First-principles data

iridium (space group Fm-3m), cleavage along a (111) plane decorated with N interstitials, 3.91 N atoms/nm² (1 per 4 primitive surface cells), charge-neutral supercell, cleaved between atomic layers 2.22 Å apart by RPBE on rescaled r2SCAN geometries (remark: not checked against measurements) -> change in the rigid work of separation per N atom (from the pure crystal's) -1.98 eV, peak traction (in rigid separation, estimated at r2SCAN's peak opening) 32.4 GPa, relative change in the peak traction (from the pure crystal's, estimated at r2SCAN's peak opening) -13.2 %